First-principles data

At the transition-state theory on optB88-vdW//r2SCAN+rVV10 level, iodoethane adsorbed on pristine Mo(110) (1.12 nm² supercell, gas pressure 10 Pa) (remark: not checked against measurements) shows a log10 of the equilibrium fractional coverage by the intact molecule, ignoring reactions (250 °C) of -0.1. At the transition-state theory on optB88-vdW//r2SCAN+rVV10 level, (cyclopentadienyl)trimethoxohafnium adsorbed on a full inhibitor layer of butanethiol (bound by BuSH → C4H9* + S* + ½ H2; 2.7 per nm²) on pristine W(110) (1.48 nm² supercell, gas pressure 10 Pa) (remark: not checked against measurements; with estimated vibrations) shows a log10 of the equilibrium fractional coverage by the intact molecule, ignoring reactions (250 °C) of -5.1.